DFT results

3-atom Sn cluster on the bare TiC(100) surface, minimum-energy piled-up or vertical arrangement
functional: r2SCAN+rVV10
minimum Sn-Sn interatomic distance in the cluster: 2.76 angstrom
nearest-neighbour distance to surface C: 2.16 angstrom
cluster charge by Bader (QTAIM) partitioning: 0.51 e
total Hirshfeld spin moment of the cluster: 0.0 μB
E_adh, frozen free-cluster reference (positive = bound): 3.67 eV